DFT results

Sr3Ca5As4 (C2), +3.38% shear strain between [010] and [001] by r2SCAN => mean distance to the nearest neighbour 3.033 Å, shortest distance from As to its first shell of neighbours 2.934 Å, longest distance from As to its first shell of neighbours 3.670 Å
zinc indium aluminum sulfide ZnInAlS4 (I-4), on the lattice of ZnGaAlS4 by r2SCAN => mean distance to the nearest neighbour 2.287 Å, mean distance from the In site to its 4 nearest neighbours 2.444 Å
potassium phosphide (K3P) (P6_3/mmc), +3.6% biaxial strain in the (0001) plane, other dimensions held by r2SCAN => mean distance to the nearest neighbour 3.321 Å, shortest distance from K to its first shell of neighbours 3.297 Å, longest distance from K to its first shell of neighbours 3.807 Å
ordered Ba0.5Sr0.5As (P-6m2), on the lattice of BaCaAs2 by r2SCAN => mean distance to the nearest neighbour 2.893 Å, mean distance from the Sr site to its 6 nearest neighbours 3.047 Å